Calculated properties

Calculations on Ir2NbGa (space group P4/mmm) with DFT (r2SCAN) yield an absorption cross section per unit volume of a small sphere in water from 400 to 700 nm of 9.5 μm²/μm³ and an absorption cross section per unit volume of a small sphere in water from 700 to 1350 nm of 7.4 μm²/μm³. With DFT (r2SCAN), we obtain for Sr4Zn3In (space group I4/mmm, tetragonal) an absorption cross section per unit volume of a small sphere in water from 400 to 700 nm of 34 μm²/μm³ and an absorption cross section per unit volume of a small sphere in water from 700 to 1350 nm of 7.4 μm²/μm³. With DFT (r2SCAN), we obtain for Pb2Sb2O7 (space group Fd-3m, cubic) an absorption cross section per unit volume of a small sphere in water from 400 to 700 nm of 2.0 μm²/μm³ and an absorption cross section per unit volume of a small sphere in water from 700 to 1350 nm of 2.4 μm²/μm³. With DFT (r2SCAN), we obtain for TbRh4B4 (space group P42/nmc, tetragonal) an absorption cross section per unit volume of a small sphere in water from 400 to 700 nm of 14 μm²/μm³ and an absorption cross section per unit volume of a small sphere in water from 700 to 1350 nm of 5.1 μm²/μm³. With DFT (r2SCAN), we obtain for Sc4C (space group P-3m1) an absorption cross section per unit volume of a small sphere in water from 400 to 700 nm of 17 μm²/μm³ and an absorption cross section per unit volume of a small sphere in water from 700 to 1350 nm of 6.0 μm²/μm³. Calculations on TlVF2 (space group R-3m, rhombohedral) with r2SCAN+U+rVV10 yield an absorption cross section per unit volume of a small sphere in water from 400 to 700 nm of 53 μm²/μm³ and an absorption cross section per unit volume of a small sphere in water from 700 to 1350 nm of 2.6 μm²/μm³. Calculations on Fe2NiCuN (space group P4/mmm, tetragonal) with DFT (r2SCAN) yield an absorption cross section per unit volume of a small sphere in water from 400 to 700 nm of 15 μm²/μm³ and an absorption cross section per unit volume of a small sphere in water from 700 to 1350 nm of 7.7 μm²/μm³. With DFT (r2SCAN), we obtain for CaMg12Zn5 (space group Immm, orthorhombic) an absorption cross section per unit volume of a small sphere in water from 400 to 700 nm of 9.0 μm²/μm³ and an absorption cross section per unit volume of a small sphere in water from 700 to 1350 nm of 2.1 μm²/μm³.